{"compound": "C2H6O6P2Pu", "space_group": "P21/c", "method": "r2SCAN+rVV10", "distance to the convex hull [meV/atom]": 35, "E_coh [eV per atom]": 4.93, "calculated density [g cm⁻³]": 3.65, "E_form (SOC) [eV per atom]": -1.567}
{"compound": "Fe₃(HPO₄)₄·4H₂O", "space_group": "P2₁/c, #14", "method": "r2SCAN+U", "elastic modulus c44 [GPa]": 27.7, "elastic modulus c55 [GPa]": 39.8, "elastic modulus c66 [GPa]": 31.3, "elastic modulus c15 [GPa]": -2.2, "elastic modulus c25 [GPa]": 3.0, "elastic modulus c35 [GPa]": 4.1}
{"compound": "Ba₂RhPt₃As₄", "space_group": "P4̄m2, #115", "method": "r2SCAN", "unscreened free-electron (Drude) plasma energy [eV]": 4.16, "smallest principal value of unscreened ħω_p [eV]": 1.71, "lowest volume plasmon energy Ep [eV]": 12.96, "quasi-static Q_LSPR (−ε1/ε2) at 633 nm": 0.33, "solar absorptance of an opaque sample [%]": 47, "luminous transmittance of a 10 nm thick film [%]": 43}
{"compound": "Ba3Rh2WO9", "space_group": "P63/mmc", "method": "r2SCAN", "pressure derivative of the band gap [meV/GPa]": 10.2, "calculated dE_g/d ln V [eV]": -1.47, "calculated dE_g^dir/d ln V [eV]": -1.47, "incompressibility K [GPa]": 144}
{"compound": "MoAlP", "space_group": "I4mm, #107", "method": "r2SCAN", "ħω_p [eV]": 1.81, "root mean square (RMS) electron velocity on the Fermi surface [×10⁵ m/s]": 4.60, "ρλ [×10⁻¹⁶ Ω m²]": 69.3, "ħω_p,min [eV]": 1.27, "largest intraband plasma frequency [eV]": 2.03, "ρλ product along the best axis [×10⁻¹⁶ Ω m²]": 56.2}
{"compound": "C18H32O22Y2", "space_group": "P-1", "method": "r2SCAN+rVV10 shifted to the HSE06 gap", "energy at which direct absorption first reaches 1 per micrometre [eV]": 3.40, "calculated blueshift of the absorption onset from the bandgap [eV]": 0.01, "energy at which direct absorption first reaches 10 per micrometre [eV]": 3.68, "linear absorption coefficient (direct transitions, 589 nm) [per μm]": 0.00, "maximum theoretical PV efficiency for a 0.5-micrometer-thick absorber (direct absorption only) [%]": 1.5}
{"compound": "Sc6Sb3As2Se", "space_group": "C2/m", "method": "r2SCAN", "elastic modulus c46 [GPa]": -9.5}
{"compound": "Ag₁₄Mg₂Te₉", "space_group": "P1̄, #2", "method": "r2SCAN+rVV10", "distance to the convex hull [meV/atom]": 56, "E_coh [eV per atom]": 3.00, "calculated density [g cm⁻³]": 7.08, "E_form (SOC) [eV per atom]": -0.170}
{"compound": "Cs₂HgS₂", "space_group": "Pbam, #55", "method": "r2SCAN+rVV10", "absolute value of the nuclear quadrupole coupling constant of sulfur [MHz]": 26.6, "highest pure quadrupole resonance frequency of sulfur [MHz]": 13.3}
{"compound": "Fe2Ni3Ir", "space_group": "P21/m", "method": "r2SCAN", "resistivity–mean free path product along the worst axis [×10⁻¹⁶ Ω m²]": 16.6, "spin polarization of the current [%]": 54}
{"compound": "K₂BaMgSb₂", "space_group": "Pmc2₁, #26", "method": "r2SCAN+rVV10", "nearest-neighbour bond length d(Mg–Sb) [Å]": 2.96, "nearest-neighbour bond length d(K–Sb) [Å]": 3.38, "nearest-neighbour bond length d(Ba–Sb) [Å]": 3.45}
{"compound": "SrLuCuSe₂S", "space_group": "Cmcm, #63", "method": "r2SCAN", "volume [Å^3/atom]": 22.6}